Ag2 S1 Te2 Ti1 in Cmc2₁ was studied in HSE06 hybrid DFT (remark: doubtful: a reported test of magnetic order or of stability may not show what is said of it), where its formation enthalpy equals -0.57 eV per atom.
Hf2TiSe6 in R-3 was studied in vdW-DF2, where its formation enthalpy equals -1.26 eV per atom.
Within r2SCAN meta-GGA, Ga6 La1 Zn1 in P4/mmm is found to have a formation enthalpy of -0.37 eV per atom.
Within MACE-MPA-0 (machine-learned potential), Pb4 Se1 Sn2 Te5 in P3m1 is found to have a formation enthalpy of -0.41 eV per atom.
Within GGA-PBEsol, Mo1 O6 Ra2 Y1 in Fm3̄m is found to have a formation enthalpy of -2.84 eV per atom.
Ge1 In3 Sb3 Sn2 in R3 was studied in PBEsol+D3(BJ), where its formation enthalpy equals -0.01 eV per atom.
Within HSE06 hybrid DFT, Pd1 Pt1 Ru1 Ti1 in Pmmm (remark: doubtful: it includes the strain energy of another functional's geometry) is found to have a formation enthalpy of -0.66 eV per atom.
Within MS0, Ga1 In3 P1 Sb3 in R3m is found to have a formation enthalpy of -0.12 eV per atom.
Within SevenNet-0 (machine-learned potential), Bi4 Gd1 La3 Y4 in C2/m is found to have a formation enthalpy of -0.67 eV per atom.
Within r2SCAN+SOC, Hg1 Te4 Zn3 in P3m1 (remark: doubtful: it includes the strain energy of another functional's geometry) is found to have a formation enthalpy of -0.45 eV per atom.
Ba1 Cd5 in P6/mmm was studied in PET-OMat-S (machine-learned potential), where its formation enthalpy equals -0.24 eV per atom.
Cd3 Mg2 S1 Se4 in R3m was studied in PET-MAD-S 1.6 (machine-learned potential), where its formation enthalpy equals -1.07 eV per atom.
Within PET-OMat-S (machine-learned potential), LuIn3GaN5 in R3m is found to have a formation enthalpy of -0.36 eV per atom.
Within BEEF-vdW, YGeNO2 in Imma is found to have a formation enthalpy of -1.77 eV per atom.
Within DFT-LDA, S1 Se2 Sn4 Te1 in C2/m (remark: doubtful: it includes the strain energy of another functional's geometry) is found to have a formation enthalpy of -0.40 eV per atom.
PbGe8C in R3m was studied in GGA-PBEsol, where its formation enthalpy equals 0.39 eV per atom.
Pb2 S2 Sn1 Te1 in P3̄m1 was studied in PET-OMAD-S (machine-learned potential), where its formation enthalpy equals -0.44 eV per atom.
CdSnO3 in R3c was studied in WC, where its formation enthalpy equals -1.42 eV per atom.
Within DFT-LDA, Hf1 P2 Y1 in R3̄m is found to have a formation enthalpy of -1.56 eV per atom.
Ta2WMoP4 in Pmm2 was studied in r2SCAN+rVV10 (remark: doubtful: it includes the strain energy of another functional's geometry), where its formation enthalpy equals -0.79 eV per atom.
Within optB88-vdW, Ca1 Ga3 Zn2 in P6/mmm (remark: doubtful: it includes the strain energy of another functional's geometry) is found to have a formation enthalpy of -0.20 eV per atom.
As2 Ga4 In1 P3 in R3m was studied in MACE-MPA-0 (machine-learned potential), where its formation enthalpy equals -0.34 eV per atom.
GaAl3N3As in P3m1 was studied in PET-OMAD-S (machine-learned potential), where its formation enthalpy equals -0.75 eV per atom.
Ag1 Au1 Te2 in C2/m was studied in DFT-LDA, where its formation enthalpy equals -0.03 eV per atom.
Within r2SCAN+rVV10, Al2 Ni5 Pt3 in Pm is found to have a formation enthalpy of -0.41 eV per atom.
Al4NAs2Bi in I-4 was studied in MS-PBEl (remark: doubtful: it includes the strain energy of another functional's geometry), where its formation enthalpy equals -0.36 eV per atom.
Cd2 Mg2 S1 Se2 Te1 in P1 was studied in r2SCAN meta-GGA, where its formation enthalpy equals -1.05 eV per atom.
Al2 Pt1 Rh1 in Cmmm was studied in r2SCAN meta-GGA, where its formation enthalpy equals -1.07 eV per atom.
Within HSE06 hybrid DFT, Br6 Lu1 Rb3 in R3̄ is found to have a formation enthalpy of -2.04 eV per atom.
Within SevenNet-0 (machine-learned potential), Ag1 As2 Ca2 Cu1 in P6̄m2 is found to have a formation enthalpy of -0.77 eV per atom.
Ba1 La1 O4 Sr2 in Cm was studied in MACE-MPA-0 (machine-learned potential), where its formation enthalpy equals -2.83 eV per atom.
Tl2PbI4 in C2/m was studied in GGA-PBEsol, where its formation enthalpy equals -0.76 eV per atom.